{"compound": "Al(NMe2)3 adsorbed on bare monoclinic HfO2(-111)", "system": "coverage 0.76 per nm², intact", "method": "r2SCAN+rVV10", "surface preparation energy (distortion to the adsorption geometry) [eV]": 1.01, "distortion energy of the adsorbate, E_dist,ads [eV]": 2.09, "interaction energy between the distorted adsorbate and distorted surface [eV]": -7.33, "E_ads,nl (nonlocal dispersion part of the adsorption energy) [eV]": -0.85}
{"compound": "hydroxylated hexagonal La2O3(0001), with 10.0 OH per nm²", "system": "etch step *La + *OH + HBr(g) → *La-Br + H2O(g) (HBr turning OH into H2O), lateral cell area of 1.20 nm²", "method": "ωB97M-V//r2SCAN+rVV10", "remark": "not checked against measurements; a higher saddle may lie on the way; a lower path may exist; the saddle covers only a later part of the step; the saddle covers only part of the step; the saddle may be that of another motion; the surface has many forms, and lower ones may exist; the surface is metastable, as it has a lower form", "backward barrier from the adsorbed product state [eV]": 0.21}
{"compound": "near-interface oxygen vacancy in a-Al2O3/a-InGa3Zn2O8", "system": "z = 0.3 Å into a-InGa3Zn2O8 (z = 0 at interface 1), bonding neighbors: 1 Al, 1 Ga, 1 Zn, EF = 0 at the a-InGa3Zn2O8 VBM, O2 molecules as chemical potential reference", "method": "r2SCAN", "remark": "one site in one model; not checked against measurements", "E_form(q = 0) [eV]": 3.45}
{"compound": "a-InGaZnO4 cooled at a rate of 270 × 10¹² K/s", "system": "O atom (bonded to 2 In and 2 Zn; 3.71 Å from the defect) at interstitial H (charge -1; as a hydroxyl; nearest metals Ga at 2.4 Å, In at 2.5 Å, Zn at 2.6 Å, In at 2.7 Å and Zn at 2.7 Å)", "method": "LAK on r2SCAN geometries", "remark": "such values missed their lab check; a learned potential made the glass; it may ionize in a larger cell; metals trap two of the electrons, and in HSE06 such forms are almost never as stable as charge +1; includes a lasting rearrangement of the glass", "electric quadrupole coupling constant C_Q of the O-17 nucleus [MHz]": -2.79}
{"compound": "bare (100) face of TiN", "system": "Hf atom (bonded to 4 O, and to N of the surface) of intact adsorbed Hf(OMe)4, θ = 0.86 nm⁻²", "method": "PBEsol ΔSCF on r2SCAN+rVV10 geometries", "remark": "not checked against measurements; less sure for a transition metal in a compound", "core-level Hf 4f7/2 binding-energy shift (relative to Hf bonded to 4 O in gaseous Hf(OMe)4, after adding the adsorbate-free surface's work function) [eV]": -2.63}
{"compound": "amorphous Ta2O5 with 4.7 OH/nm²", "system": "MoCl5 adsorbed on a full inhibitor layer of acetic acid (bound by AcOH + OH* → C2H3O2* + H2O; 3.9 per nm²), lateral cell area: 1.27 nm²", "method": "HSE06-D3(BJ)//r2SCAN+rVV10", "remark": "not checked against measurements; one patch of a glass that a learned potential made; the slab has a lower form", "molecular E_ads, negative for exothermic adsorption [eV]": -1.54}
{"compound": "SiO2 on a Si(001) substrate (model #4)", "system": "Si dangling bond (backed by three Si, a centre of the Pb family) near the interface, 1.3 Å into the Si from interface 1, total charge 0, reaction: Si• + H2 → Si-H + H", "method": "r2SCAN+rVV10 + transition-state theory with a kT/h prefactor", "remark": "one path at one site in one model; the released atom ends up bonded, not free; the same calculation in HSE06 missed its lab check", "log10(k_forward [s⁻¹]), ZPE included, at 125 °C": 7.8, "log10(k_forward [s⁻¹]), ZPE included, at 400 °C": 10.1, "log10 of the reverse-reaction rate per second with zero-point vibrational energy correction, 125 °C": 9.4, "log10 of the reverse-reaction rate per second with zero-point vibrational energy correction, 400 °C": 11.1}
{"compound": "gas-phase dissociative ionization e⁻ + W(NtBu)(NMe2) → W(NtBu)⁺ + NMe2 + 2 e⁻", "method": "ωB97M-V//ωB97X-D3(BJ)", "remark": "not checked against measurements; a ground state's spin is unsure", "thermodynamic energy threshold E_thr at 0 K [eV]": 10.08}
{"compound": "isolated neutral As–Bi atom pair", "system": "lowest electronic state found, relative to the separated-atom limit", "method": "scalar-relativistic LDA", "remark": "not checked against measurements; lacks spin-orbit coupling, which matters here", "interatomic potential at 1.1 Å [eV]": 146.5, "interatomic potential at 1.2 Å [eV]": 93.46, "interatomic potential at 1.3 Å [eV]": 59.89, "interatomic potential at 1.4 Å [eV]": 38.04, "interatomic potential at 1.5 Å [eV]": 23.49, "interatomic potential at 1.6 Å [eV]": 13.67}
{"compound": "In-Ga-O in the amorphous phase (In:Ga at. ratio 2:1)", "system": "O atom (bonded to 3 In at 2.09 to 2.15 Å), pristine, quenched model 1", "method": "LAK on r2SCAN geometries", "remark": "such values missed their lab check; a learned potential made the glass", "electric quadrupole coupling constant C_Q of the O-17 nucleus [MHz]": 4.70}
{"compound": "monoclinic (P21/c) ZrO2 with Yb on 6.25% of the cation sites and compensating vacancies on 1.56% of the O sites", "system": "stress-free, one quasi-random Zr30Yb2O63 cell", "method": "r2SCAN+rVV10", "density (ρ) [g cm⁻³]": 6.016, "effective polar optical phonon frequency [cm-1]": 345}
{"compound": "wurtzite AlN", "system": "Si replacing Al, charge 0, spin 1/2, about Cs symmetry, nucleus: Si with 4 N at 1.80 to 1.89 Å, part of the defect and with the most spin", "method": "r2SCAN on HSE06 geometries", "remark": "this charge is never the stable one; the isotropic part lacks core polarization", "²⁹Si Fermi contact term [MHz]": -120, "axial spin-dipolar term b of the ²⁹Si A-tensor (A∥ = a_iso + 2b) [MHz]": -20.7}
{"compound": "amorphous SiO2", "system": "reaction Si-O + NH3 → Si-NH2 + H-O of one molecule with one Si-O bond, at one 1.63 Å bond picked as typical, with the attacked Si bonded to 4 O, and the leaving O to 2 Si at an angle of 126° to the bond, with the molecule beside it, before it reacts", "method": "r2SCAN+rVV10", "remark": "a learned potential made the glass; other bonds change too", "Bader charge on the attacked Si atom [e]": 3.26, "Bader charge q(O) of the leaving atom [e]": -1.63, "net atomic charge of the molecule's N from Bader analysis [e]": -1.34, "net atomic charge of the transferred H from Bader analysis [e]": 0.46}
{"compound": "a free-standing (111) film of 5 cation layers cut from monoclinic (P21/c) ZrO2", "system": "with 2 × (O replaced by 2 F) on each face per 49 Å² cell", "method": "r2SCAN+rVV10", "remark": "not checked against measurements", "surface energy σ (mean of both faces, relative to the crystal and free HF and H2O at 0 K) [J/m²]": 0.12, "energy with respect to the bulk monoclinic (P21/c) phase and isolated HF and H2O molecules at 0 K [meV per cation]": 36.4, "energy of the exchange reaction between the bare film and HF, evolving H2O, per O replaced by 2 F (negative if exothermic) [eV]": -2.230, "abs. face-to-face vacuum-level offset [eV]": 0.00, "ionization energy shift with respect to the bare film (referenced to the bulk band edge, average of both faces) [eV]": 1.26}
{"compound": "zinc-blende AlAs", "space_group": "F-43m", "system": "P on Al's site, neutral, 1e20 defects/cm³", "method": "r2SCAN + T-matrix and Boltzmann transport", "remark": "this method missed its lab check", "phononic thermal conductivity kph at 200 K [W/mK]": 33.7, "phononic thermal conductivity kph at 400 K [W/mK]": 22.1, "phononic thermal conductivity kph at 600 K [W/mK]": 16.6}
{"compound": "Ag at the coincidence interface of Ru(0001) with β-Si3N4(0001)", "system": "interfacial solute density of one atom per 1.58 nm², 25:3 surface cells in coincidence at 30°, Si3N4 side strained by 2.6% and 2.6%", "method": "RPBE", "remark": "not checked against measurements; an idealized interface, with no sites tried inside the Si3N4", "minimum segregation energy over all sites, relative to a substitutional site in bulk Ru (negative if bound) [eV]": -1.46}
{"compound": "the gas-phase dissociative ionization e⁻ + HfI2 → HfI + I⁺ + 2 e⁻", "method": "CCSD(T)//ωB97X-D3(BJ)", "remark": "not checked against measurements; includes a large, rough spin-orbit shift", "thermodynamic energy threshold E_thr at 0 K [eV]": 13.95}
{"compound": "Te-I", "system": "substitutional Cl dopant", "method": "r2SCAN+rVV10 with HSE06 band edges", "remark": "an unsure finite-size correction; a charge may not be stable; this method missed its lab check on levels", "ZPL (h⁺ capture at q = 0) [eV]": 0.40, "reorganization energy for hole capture by the q = 0 defect [eV]": 0.24, "average vibrational quantum for hole capture by a center of charge 0 [meV]": 9, "lower-bound estimate of the Huang–Rhys parameter S for hole trapping in charge state 0": 25.7, "classical energy barrier for hole capture by multiphonon emission at charge 0 [eV]": 0.03}
{"compound": "CH3NH2* → CH2NH2* + H* on W(110)", "method": "RPBE//rev-vdW-DF2", "barrier height from the adsorbed reactant to the transition state [eV]": 0.89, "ETS − E(gas-phase reactant) [eV]": 0.13}
{"compound": "amorphous WO3 with 4.1 OH per nm² (a model of tungsten's native oxide)", "system": "tricarbonyl(trimethylenemethane)ruthenium adsorbed on a full inhibitor layer of (dimethylamino)trimethylsilane (bound by SiMe3(NMe2) + H* → SiC3H9* + C2H7N; 2.7 per nm²), 1.46 nm² cell", "method": "HSE06-D3(BJ)//r2SCAN+rVV10", "remark": "not checked against measurements; one patch of a glass that a learned potential made", "molecular E_ads, negative for exothermic adsorption [eV]": -0.51}
{"compound": "the reaction (CH3)3CNH2* → CH3C(CH2)(CH3)NH2* + H* on Ru(0001) precovered with 1.9 (EtCp) per nm²", "system": "1.59 nm² cell", "method": "RPBE//rev-vdW-DF2", "remark": "any barrier to entering the layer is left out", "ETS − E(gas-phase reactant) [eV]": 1.08}
{"compound": "Al2La", "space_group": "Fd-3m", "system": "Al vacancy", "method": "RPBE", "remark": "the same calculation in r2SCAN missed its lab check on diffusion in compounds", "migration barrier [eV]": 0.81, "Q (formation plus migration), stoichiometric crystal at 300 °C [eV]": 2.09}
{"compound": "reaction Rh(CH2CCH2)* → Rh* + CH2CCH2* on Si-terminated MnP-type RhSi(011) (axes b < a < c)", "method": "optB88-vdW//rev-vdW-DF2", "remark": "the same calculation in rev-vdW-DF2 missed its lab check; a much lower path may exist", "barrier height from the adsorbed reactant to the transition state [eV]": 1.16}
{"compound": "bare NiSi (010) substrate (Pnma axes, b < a, c)", "system": "Cl atom (in C2H6ClSi; bonded to Si, and to Ni of the surface) of reacted SiMe2Cl2 (split into C2H6ClSi (on Ni and Si) and Cl (on Si)), θ = 0.89 nm⁻²", "method": "r2SCAN on r2SCAN+rVV10 geometries", "remark": "the thin slab distorts; the surface is metastable, as it has a lower form; other products may be lower", "Bader charge on Cl in the ground state [e]": -0.72, "Bader charge of Cl with the core hole (hole charge included) [e]": -0.07, "number of electrons gained by the adsorbate on core-hole formation from Bader analysis, which overestimates the charge transfer": 0.71}
{"compound": "Si-terminated CoSi2(111) surface with one Si atom at 1.5 Å depth replaced by O", "method": "BEEF-vdW on rescaled rev-vdW-DF2 geometries", "remark": "the same calculation in rev-vdW-DF2 missed its lab check on pure metals; the thin clean slab is slightly more stable with its upper planes slid; metastable, as the impurity lies over 1 eV lower away from the site; reference state: in this small cell a structure with slid planes lies lower", "solute segregation energy (zero at the corresponding site 6.1 Å deep, negative where this site is more stable) [eV]": 0.83}
{"compound": "(Ca, Ta)-codoped GaN in the rocksalt structure (8.33% and 4.17% of cation sites, respectively)", "system": "zero stress, one Ga42Ca4Ta2N48 special quasirandom structure (SQS)", "method": "HSE06 on r2SCAN+rVV10 geometries", "remark": "the same calculation in r2SCAN+rVV10 missed its lab check", "energy referenced to the wurtzite polymorph [meV per formula unit]": 747.3}
{"compound": "ZB InP", "system": "indium–phosphorus divacancy, charge -1, spin 1/2, about C3v symmetry, nucleus: In with 4 P at 2.56 to 2.58 Å, 4.01 Å from the atom with the most spin, mean of 6 alike", "method": "DD-PBE0 on HSE06 geometries", "remark": "this charge is never the stable one; the isotropic part lacks core polarization", "¹¹⁵In isotropic hyperfine constant [MHz]": 37.9, "anisotropic ¹¹⁵In hyperfine interaction constant b (A∥ = a + 2b) [MHz]": 2.39}
{"compound": "non-crystalline SiC hydrogenated to 42 at.% H (cell formula Si40C44H60)", "system": "one Xe atom", "method": "r2SCAN+rVV10", "remark": "not checked against measurements; the glass is a bond-switching model", "incorporation energy at the lowest-energy site (relative to the isolated gas species, negative if bound, median of 5 supercells) [eV]": 0.60, "energy of solution from the free gas into the most stable site, zero-point energy included (negative if bound, median of 5 simulation cells) [eV]": 0.61}
{"compound": "oxygen vacancy in amorphous Ga–Zn–O (Ga:Zn = 2:1)", "method": "HISS", "remark": "a learned potential made the glass; not checked against measurements", "standard deviation over sites of the lowest single-hop vacancy migration barrier, charge +2 [eV]": 0.57}
{"compound": "gas-phase reaction BCl2I → BCl2 + I", "method": "a collision-limit estimate on PBE0-D3(BJ)", "remark": "not checked against measurements", "log10 of an upper bound on the high-pressure rate constant in s⁻¹ at 200 °C": -19.4, "log10 of an upper bound on the high-pressure rate constant in s⁻¹ at 300 °C": -13.1, "log10 of an upper bound on the high-pressure rate constant in s⁻¹ at 400 °C": -8.8}
{"compound": "SiH3Cl adsorbed on Si-terminated IrSi(011) (axes b < a < c)", "method": "r2SCAN+rVV10//rev-vdW-DF2", "remark": "the same calculation in rev-vdW-DF2 missed its lab check on binding energies; some starts fell apart, so it may be short-lived", "ΔG of adsorption at 200 °C and a pressure of 10 Pa, harmonic adsorbate model [eV]": 0.62, "ΔG of adsorption at 300 °C and a pressure of 10 Pa, harmonic adsorbate model [eV]": 0.83, "ΔG of adsorption at 400 °C and a pressure of 10 Pa, harmonic adsorbate model [eV]": 1.04}
{"compound": "amorphous In-Ga-Zn-O (In:Ga:Zn = 3:2:1)", "system": "O vacancy (charge +1; the missing O was bonded to 2 In, 1 Ga and 1 Zn; nearest metals Ga at 2.0 Å, Zn at 2.5 Å, In at 2.7 Å, In at 3.1 Å and In at 3.6 Å)", "method": "r2SCAN", "remark": "not checked against measurements; a learned potential made the glass; it may ionize in a larger cell; this form is never the stable one in HSE06", "standard deviation of the full EPR spectrum due to In, Ga and H hyperfine splittings [mT]": 91.1, "residual In, Ga and H hyperfine-induced ESR width without the dominant nucleus (SD of the full spectrum about its centre) [mT]": 46.0, "PR_spin (fraction of cell, ≈170 atoms)": 0.036}